1. the gas-phase reaction MoH2Cp2 + cyclo[NHSiH2NHSiH2] → MoH(cyclo[NSiH2NHSiH2])Cp2 + H2, second reactant: a molecular model of a silazane ring of two Si; surface modeled: silicon nitride: ωB97X-D3(BJ) Mo-N distance (new bond in the first product) 2.08 Å, Mo-N Mayer bond order (new bond in the first product) 0.72, Hirshfeld charge on the Mo in the first product 0.50 e, H-H distance (new bond in the second product) 0.76 Å, H-H Mayer bond order (new bond in the second product) 1.00
2. transition state of the gas-phase ligand exchange Mo(N(CH3)2)4 + Si2H6 → MoH(N(CH3)2)3 + CH3N(CH3)SiH2SiH3, singlet pathway: ωB97X-D3(BJ) Mo-N distance (breaking bond) 2.12 Å, Mo-N Mayer bond order (breaking bond) 0.53, Si-H distance (breaking bond) 1.62 Å, Si-H Mayer bond order (breaking bond) 0.52, Mo-H distance (forming bond) 1.88 Å, Mo-H Mayer bond order (forming bond) 0.35
3. gas-phase ligand exchange Mo((CH3)3CN)2(N(CH3)2)2 + SiH2Cl2 → MoH((CH3)3CN)2(N(CH3)2) + SiHCl2N(CH3)2: ωB97X-D3(BJ) Mo-N distance (reacting bond in the first reactant) 1.96 Å, Mo-N Mayer bond order (reacting bond in the first reactant) 0.81, Hirshfeld charge on the Mo in the first reactant 0.76 e, Si-H distance (reacting bond in the second reactant) 1.47 Å, Si-H Mayer bond order (reacting bond in the second reactant) 0.94, Hirshfeld charge on the Si in the second reactant 0.35 e